First-principles data

2H-tungsten diselenide by r2SCAN+D4 -> ΔE_vac across an isolated layer 0.00 eV